Simulation summary

According to HISS, boron replacing a dangling-bond silicon atom back-bonded to three silicon atoms close to the Si(001)–HfSiO₄ interface (0.6 Å inside the Si from interface 2, where its bottom (001) surface meets HfSiO₄) (remark: one site in one model; not checked against measurements) has a passivation reaction energy (negative if exothermic) exchanging atoms with α-rhombohedral B and Si (Fermi level at mid-gap of Si) of 0.53 eV.
At the RPBE level, W on Ni's site at the 1/2⟨110⟩ edge dislocation in Ni (Fm-3m) (Burgers vector 1/2⟨110⟩, line along ⟨112⟩, glide plane (111), one defect per 8.7 Å of line) shows a dNN(W) in the bulk of 2.53 angstrom, a Löwdin charge of W in the bulk of -0.10 e and a Hirshfeld μ(W), bulk site of 0.17 μ_B.
According to r²SCAN, a free-standing 2.99 nm thick (10-10) film of Pt2Al3 (P-3m1) (25 atomic layers, both faces Al-terminated, 300 K, current along [1-210], by projection on atomic spheres) has a relative contribution of atomic layer 7 from the top (aluminum) to the ballistic conductance of 0.9 %, a relative contribution of atomic layer 8 from the top (aluminum and platinum) to the ballistic conductance of 6.2 %, a relative contribution of atomic layer 9 from the top (aluminum and platinum) to the ballistic conductance of 6.0 %, a relative contribution of atomic layer 10 from the top (aluminum) to the ballistic conductance of 0.9 %, a relative contribution of atomic layer 11 from the top (aluminum and platinum) to the ballistic conductance of 6.2 % and a relative contribution of atomic layer 12 from the top (aluminum and platinum) to the ballistic conductance of 6.3 %.
At the HSE06 level, antisite silicon on the carbon sublattice paired with a vanadium-on-silicon substitution in 4H-SiC (4H polytype, charge -1, spin 1, on the quasi-cubic site of C and the quasi-cubic site of Si, about C3v symmetry, nucleus: Si with 4 C at 1.83 to 1.94 Å and 1 V at 2.64 Å, 2.64 Å from the atom with the most spin, mean of 3 alike) (remark: the isotropic part lacks core polarization) shows an isotropic hyperfine interaction with the ²⁹Si nucleus of -8.70 MHz and an anisotropic part b of the silicon-29 hyperfine interaction (where A∥ = a + 2b) of -0.40 MHz.
According to RPBE on r²SCAN geometries, B at an W site in a-Ru₄₆W₂₈N₂₆ (site average) (remark: not checked against measurements; a learned potential made the glass; only 1 site gave a value; sites were chosen for an easy hop of the host's atom) has a barrier to jump into a neighbouring W vacancy of 1.94 eV.
According to PBEsol on HSE06 geometries, Hf on Y's site next to N on O's site in cubic Y2O3 (Ia-3) (charge +1, spin 1/2, on the Y site with 6 O at a mean 2.28 Å, about C1 symmetry) has a total net spin on hafnium atoms of -0.01 electrons, a total net spin on nitrogen atoms of 0.77 electrons, a total net spin on oxygen atoms of 0.22 electrons and a total net spin on yttrium atoms of 0.03 electrons.
According to TASK on r²SCAN+rVV10 geometries, a shorted capacitor of wurtzite Al0.67Sc0.33N (0001) between Pt(111) electrodes (8 cation planes thick, ordered alloy with zigzag chains of the rarer cation, fcc Pt strained to fit the film, abrupt single-domain model, with 1 N removed and 1 O added for each outermost cation at its top interface, at the top electrode) (remark: the same calculation in r2SCAN+rVV10 missed its lab check; a band edge is near the Fermi level in r2SCAN+rVV10, so carriers may spill into the film; includes any change in the interface's bonding) has a change in electron Schottky barrier height on polarization reversal (P away from minus toward the electrode) of 2.15 eV.
At the HSE06 on r²SCAN geometries level, an O atom (bonded to 3 In and 1 Ga; 3.03 Å from the defect) at interstitial H (charge -1; as a hydroxyl; nearest metals In at 2.5 Å, Ga at 2.6 Å, In at 2.6 Å, In at 2.7 Å and In at 3.3 Å) in amorphous In-Ga oxide (In:Ga = 2:1) (remark: such values missed their lab check; a learned potential made the glass; metals trap two of the electrons, and in HSE06 such forms are almost never as stable as charge +1) shows a ¹⁷O quadrupolar coupling constant C_Q of 3.25 MHz.